First-principles data

Task: estimate the r²SCAN result for Br interstitial migration in tantalum mononitride (TaN) (P-62m, no. 189) (kick-out ground state Br_N, highest-energy saddle point along [001], nearest neighbours of Br: 5 Ta, 6 N, N host atoms displaced from lattice positions).
Answer: lowest of the three local vibrational mode energies of Br (host atoms fixed) 33 meV, Br LVM energy (middle of 3 modes, fixed host) 36 meV and vibrational quantum hν of Br in a rigid host (stiffest of three modes) 40 meV